gaseous IrO2Cl (name: chlorodioxoiridium) was studied in binary-encounter-Bethe (BEB) theory on Hartree-Fock orbitals with an ωB97M-V threshold (remark: not checked against measurements; its ionization threshold is unsure; Hartree-Fock's electronic state may differ from DFT's), where its total electron-impact ionization cross section at 100 eV equals 9.37 Å², its total electron-impact ionization cross section at 200 eV equals 7.94 Å², its total electron-impact ionization cross section at 500 eV equals 4.92 Å² and its total electron-impact ionization cross section at 1000 eV equals 3.05 Å².
Within binary-encounter-Bethe (BEB) theory on Hartree-Fock orbitals with an ωB97M-V threshold, gaseous GaCl3(NMe3) (name: trichloro(trimethylamine)gallium) (remark: not checked against measurements) is found to have a total electron-impact ionization cross section at 100 eV of 20.7 Å², a total electron-impact ionization cross section at 200 eV of 16.6 Å², a total electron-impact ionization cross section at 500 eV of 9.88 Å² and a total electron-impact ionization cross section at 1000 eV of 6.06 Å².
gaseous IrO2F (name: fluorodioxoiridium) was studied in binary-encounter-Bethe (BEB) theory on Hartree-Fock orbitals with an ωB97M-V threshold (remark: not checked against measurements; its ionization threshold is unsure; Hartree-Fock's electronic state may differ from DFT's), where its total electron-impact ionization cross section at 100 eV equals 7.63 Å², its total electron-impact ionization cross section at 200 eV equals 6.81 Å², its total electron-impact ionization cross section at 500 eV equals 4.41 Å² and its total electron-impact ionization cross section at 1000 eV equals 2.78 Å².
Within binary-encounter-Bethe (BEB) theory on Hartree-Fock orbitals with an ωB97M-V threshold, gaseous WCl5(SH) (name: pentachloro(sulfanyl)tungsten) (remark: not checked against measurements; Hartree-Fock's electronic state may differ from DFT's) is found to have a total electron-impact ionization cross section at 100 eV of 21.4 Å², a total electron-impact ionization cross section at 200 eV of 16.7 Å², a total electron-impact ionization cross section at 500 eV of 9.65 Å² and a total electron-impact ionization cross section at 1000 eV of 5.80 Å².
Within binary-encounter-Bethe (BEB) theory on Hartree-Fock orbitals with an ωB97M-V threshold, gaseous SnMeBr3 (name: tribromo(methyl)tin) (remark: not checked against measurements) is found to have a total electron-impact ionization cross section at 100 eV of 16.7 Å², a total electron-impact ionization cross section at 200 eV of 12.5 Å², a total electron-impact ionization cross section at 500 eV of 7.00 Å² and a total electron-impact ionization cross section at 1000 eV of 4.16 Å².
gaseous TaCl4(OSiMe3) (name: tetrachloro(trimethylsiloxo)tantalum) was studied in binary-encounter-Bethe (BEB) theory on Hartree-Fock orbitals with an ωB97M-V threshold (remark: not checked against measurements; Hartree-Fock's electronic state may differ from DFT's), where its total electron-impact ionization cross section at 100 eV equals 26.8 Å², its total electron-impact ionization cross section at 200 eV equals 21.2 Å², its total electron-impact ionization cross section at 500 eV equals 12.4 Å² and its total electron-impact ionization cross section at 1000 eV equals 7.51 Å².
gaseous GaH(OMe)2 (name: hydridodimethoxogallium) was studied in binary-encounter-Bethe (BEB) theory on Hartree-Fock orbitals with an ωB97M-V threshold (remark: not checked against measurements), where its total electron-impact ionization cross section at 100 eV equals 11.5 Å², its total electron-impact ionization cross section at 200 eV equals 9.72 Å², its total electron-impact ionization cross section at 500 eV equals 6.08 Å² and its total electron-impact ionization cross section at 1000 eV equals 3.82 Å².
gaseous YCl2(OEt) (name: dichloro(ethoxo)yttrium) was studied in binary-encounter-Bethe (BEB) theory on Hartree-Fock orbitals with an ωB97M-V threshold (remark: not checked against measurements; Hartree-Fock's electronic state may differ from DFT's), where its total electron-impact ionization cross section at 100 eV equals 16.4 Å², its total electron-impact ionization cross section at 200 eV equals 13.1 Å², its total electron-impact ionization cross section at 500 eV equals 7.68 Å² and its total electron-impact ionization cross section at 1000 eV equals 4.65 Å².
gaseous Ge(CH2SiMe3)Cl3 (name: trichloro(trimethylsilylmethyl)germane) was studied in binary-encounter-Bethe (BEB) theory on Hartree-Fock orbitals with an ωB97M-V threshold (remark: not checked against measurements), where its total electron-impact ionization cross section at 100 eV equals 24.6 Å², its total electron-impact ionization cross section at 200 eV equals 19.1 Å², its total electron-impact ionization cross section at 500 eV equals 11.0 Å² and its total electron-impact ionization cross section at 1000 eV equals 6.60 Å².
gaseous AcOnBu (name: butyl acetate) was studied in binary-encounter-Bethe (BEB) theory on Hartree-Fock orbitals with an ωB97M-V threshold (remark: not checked against measurements), where its total electron-impact ionization cross section at 100 eV equals 16.9 Å², its total electron-impact ionization cross section at 200 eV equals 13.9 Å², its total electron-impact ionization cross section at 500 eV equals 8.34 Å² and its total electron-impact ionization cross section at 1000 eV equals 5.10 Å².
gaseous SnH3(NCO) (name: trihydrido(isocyanato)tin) was studied in binary-encounter-Bethe (BEB) theory on Hartree-Fock orbitals with an ωB97M-V threshold (remark: not checked against measurements), where its total electron-impact ionization cross section at 100 eV equals 8.48 Å², its total electron-impact ionization cross section at 200 eV equals 6.81 Å², its total electron-impact ionization cross section at 500 eV equals 4.04 Å² and its total electron-impact ionization cross section at 1000 eV equals 2.46 Å².
gaseous GeF(NH2)3 (name: triaminofluorogermane) was studied in binary-encounter-Bethe (BEB) theory on Hartree-Fock orbitals with an ωB97M-V threshold (remark: not checked against measurements), where its total electron-impact ionization cross section at 100 eV equals 11.2 Å², its total electron-impact ionization cross section at 200 eV equals 9.29 Å², its total electron-impact ionization cross section at 500 eV equals 5.63 Å² and its total electron-impact ionization cross section at 1000 eV equals 3.46 Å².